Simulation summary

We ran RPA+ on r²SCAN's orbitals on F migration by the interstitial mechanism in Si (diamond-cubic, charge +1) (remark: At the lowest form or the saddle a carrier is only weakly bound, and spreads over much of the supercell; r2SCAN's gap at that k-point is only 0.23 eV in one structure, and the RPA is unsure at small gaps; not checked against measurements) and found that its E$_{mig}$ for diffusion in three dimensions is 1.87 eV. We ran HSE06 on a learned potential's paths on Ba vacancy migration in Ba$_4$Mn$_3$O$_{10}$ [Cmce] (ion charge: 2, path: the easiest) and found that its diffusion energy barrier is 1.83 eV. We ran HSE06 on Cu interstitial migration in ordered Si$_{0.5}$Ge$_{0.5}$ (ordered zinc-blende, +1 charge state) (remark: The lowest form's or the saddle's largest moves, in the smaller cell and then in HSE06, add up to over 0.8 Å, so HSE06's value is less sure) and found that its E$_{mig}$ for diffusion in three dimensions is 0.16 eV. When Cu interstitial migration in indium phosphide (zinc-blende, +1 charge state) is calculated with RPA+ on r²SCAN's orbitals, the E$_{mig}$ for diffusion in three dimensions is 0.66 eV. We ran RPA+ on HSE06's orbitals on As migration by the interstitial mechanism in Ge (diamond-cubic, charge 0, unpaired electrons: 1) (remark: The program warned of gap_may_close and lost_moment) and found that its E$_{mig}$ for diffusion in three dimensions is 0.11 eV. We ran HSE06 on Na interstitial migration in boron arsenide (zinc-blende, +1 charge state) (remark: this method missed its lab check) and found that its E$_{mig}$ for diffusion in three dimensions is 1.99 eV. We ran r²SCAN on Li interstitial migration in magnesium oxide [Fm-3m] (rock-salt, +1 charge state) and found that its barrier to long-range migration in three dimensions is 1.46 eV. When O interstitial migration in La$_3$YO$_6$ [Ia-3] (ion charge: -2, path: the easiest) is calculated with HSE06 on a learned potential's paths, the diffusion energy barrier is 1.00 eV. We ran r²SCAN on Ca interstitial migration in lanthanum oxide [P-3m1] (hexagonal, +2 charge state) and found that its E$_m$ in the (0 0 1) plane is 1.44 eV and its upper bound on the 3D migration barrier is 2.58 eV. We ran RPA+ on r²SCAN's orbitals on Na interstitial migration in zinc selenide (zinc-blende, +1 charge state) (remark: this method missed its lab check) and found that its E$_{mig}$ for diffusion in three dimensions is 0.95 eV. When S vacancy migration in strontium sulfide (rock-salt, +2 charge state) is calculated with RPA+ on r²SCAN's orbitals (remark: not checked against measurements), the 1NN hop barrier (d = 4.27 Å) is 1.89 eV. When vanadium interstitial migration in gallium phosphide [F-43m] (zinc-blende, +2 charge state, unpaired electrons: 3) is calculated with HSE06, the barrier to long-range migration in three dimensions is 1.65 eV. When diffusion of the Cd$_{\mathrm{Zn}}$-V$_{\mathrm{Zn}}$ complex in zinc oxide (wurtzite, -2 charge state) is calculated with r²SCAN (remark: this method missed its lab check), the E$_{mig}$ for diffusion in three dimensions is 1.06 eV. When S migration by the vacancy mechanism in HfO2 (polar orthorhombic, on O's site, paired with a vacancy of O, charge 0) is calculated with r²SCAN (remark: At the highest saddle the closed shell isn't the lowest electronic state; this method missed its lab check), the ΔE$_m$ ([1 0 0] direction) is 2.76 eV. We ran r²SCAN+U on a learned potential's paths on O vacancy migration in AlWO$_4$ [C2/m] (ion charge: -2, path: the easiest) and found that its diffusion energy barrier is 1.26 eV. We ran CCSD(T) embedded in RPA+ on Cu migration by the interstitial mechanism in HfZrO4 (ordered ferroelectric, charge +2, unpaired electrons: 1) (remark: this method missed its lab check) and found that its ΔE$_m$ ([1 0 0] direction) is 2.00 eV. When N interstitial migration in gallium oxide (β-phase, +3 charge state) is calculated with CCSD(T) embedded in RPA+ (remark: this method missed its lab check), the ΔE$_m$ ([0 1 0] direction) is 0.66 eV. We ran HSE06 on P interstitial migration in silica (α-quartz, -1 charge state) (remark: this method missed its lab check) and found that its ΔE$_m$ ([0 0 1] direction) is 1.34 eV. We ran HSE06 on diffusion of the Cu$_{\mathrm{Ca}}$-V$_{\mathrm{Ca}}$ complex in calcium fluoride [Fm-3m] (fluorite-type, -2 charge state, unpaired electrons: 1) and found that its barrier to long-range migration in three dimensions is 1.75 eV and its energy of the highest saddle point for an impurity jump is 1.34 eV. We ran HSE06 on H interstitial migration in yttrium fluoride [Pnma] (orthorhombic, +1 charge state) and found that its E$_m$ in the (0 1 0) plane is 0.41 eV. When Fe interstitial migration in scandium oxide (bixbyite, +3 charge state, unpaired electrons: 5) is calculated with HSE06 (remark: this method missed its lab check), the E$_{mig}$ for diffusion in three dimensions is 1.60 eV. We ran r²SCAN on In interstitial migration in alumina [C2/m] (θ-phase, +3 charge state) (remark: The r2SCAN search in the smaller supercell gave a path whose top lies 0.5 eV above this path's highest saddle in that same cell; In r2SCAN a form with the displaced host atom further from the guest, or the host further rearranged, lies up to 0.5 eV below the lowest compact form; The r2SCAN search in 100 sites also met a path whose top is at only about 0.8 eV) and found that its barrier to migration in the [0 1 0] direction is 1.06 eV, its upper bound to the energy barrier for 2D migration in the (2 0 -1) plane is 1.95 eV and its upper bound on the 3D migration barrier is 2.00 eV. We ran r²SCAN on diffusion of the S$_{\mathrm{O}}$-V$_{\mathrm{O}}$ complex in lithium tantalate [R3c] (rhombohedral, +2 charge state) (remark: The lowest form's or the saddle's largest moves, in the smaller cell and then in HSE06, add up to over 0.8 Å, so HSE06's value is less sure) and found that its E$_m$ in the (0 0 1) plane is 1.71 eV and its upper bound on the 3D migration barrier is 1.85 eV. When O interstitial migration in hexagonal zirconium monoxide (path: the easiest) is calculated with r²SCAN on a learned potential's paths, the diffusion energy barrier is 3.30 eV. When Ni interstitial migration in titanium dioxide (rutile, +2 charge state, unpaired electrons: 2) is calculated with RPA+ on r²SCAN's orbitals (remark: By the program's test, r2SCAN's top is a crossing of two electronic states, and not a smooth saddle; this method missed its lab check), the ΔE$_m$ ([0 0 1] direction) is 0.88 eV. When Ta migration by the interstitial mechanism in Y3Al5O12 [Ia-3d] (garnet, charge +5) is calculated with r²SCAN (remark: In r2SCAN a form with the displaced host atom further from the guest, or the host further rearranged, lies up to 0.5 eV below the lowest compact form), the barrier to long-range migration in three dimensions is 2.06 eV. When Mg interstitial migration in magnesium hafnate [R3c] (ion charge: 2, path: the easiest) is calculated with HSE06 on a learned potential's paths, the diffusion energy barrier is 1.99 eV. We ran HSE06 on Sn interstitial migration in germanium dioxide [P4$_2$/mnm] (rutile, +2 charge state) (remark: r2SCAN's barrier changed by -0.31 eV from the smaller supercell to the larger, so it may not be converged in the cell's size; In r2SCAN, at the highest saddle, a mostly filled level lies 0.25 eV above the host's conduction edge, so with that method's gap the defect may not hold this charge there) and found that its E$_m$ in the (0 0 1) plane is 3.51 eV. We ran HSE06 on Pt interstitial migration in zinc sulfide (zinc-blende, neutral) (remark: this method missed its lab check) and found that its E$_{mig}$ for diffusion in three dimensions is 1.04 eV. When H interstitial migration in cuprous oxide (cuprite, +1 charge state) is calculated with RPA+ on HSE06's orbitals (remark: this method missed its lab check), the E$_{mig}$ for diffusion in three dimensions is 0.21 eV. When N migration by the interstitial mechanism in In2O3 (bixbyite, charge +3) is calculated with RPA+ on HSE06's orbitals (remark: this method missed its lab check), the E$_{mig}$ for diffusion in three dimensions is 0.98 eV. We ran r²SCAN on Ga migration by the interstitial mechanism in SrTiO3 (tetragonal, charge +3) (remark: this method missed its lab check) and found that its E$_{mig}$ for diffusion in three dimensions is 0.33 eV.